crystal & symmetry & system & theory & remark & N(E) within ~0.4 eV of E$_F$ [states/eV per atom] \\
\hline
trigonal SnPt$_3$Se$_8$ & P$\bar{3}$m1 & substitutional phosphorus impurity at the selenium site ($\mathrm{P_{Se}}$) (site 1 of 4), 1 in 32 & LDA & - & 0.193 \\
rhombohedral LaYPS & R3m & - & r²SCAN+SOC & - & 0.347 \\
tetragonal Mg$_2$WPd$_9$ & P4/mmm & neutral magnesium vacancy ($\mathrm{V_{Mg}}$), 48-atom cell & HSE06 & - & 0.455 \\
Hf5Si3 & P63/mcm & Co substituting for Si, 1 in 12 & r²SCAN & - & 0.554 \\
triclinic Ca$_3$LaPt$_8$ & P1 & neutral calcium vacancy ($\mathrm{V_{Ca}}$) (next to 3 Ca, 1 La and 12 Pt), 36-atom cell & TASK & - & 0.502 \\
hexagonal Pt$_2$Si$_3$ & P6$_3$/mmc & substitutional arsenic impurity at the silicon site ($\mathrm{As_{Si}}$) (6-fold site), 1 in 24 & AM05 & - & 0.313 \\
rhombohedral HfNbV$_2$C$_4$ & R3m & substitutional boron impurity at the carbon site ($\mathrm{B_{C}}$) (site 8 of 8), 4.17% B & r²SCAN+D3(BJ) & - & 0.387 \\
Mg19CdAu12 & P312 & - & HSE12s & doubtful & 0.292 \\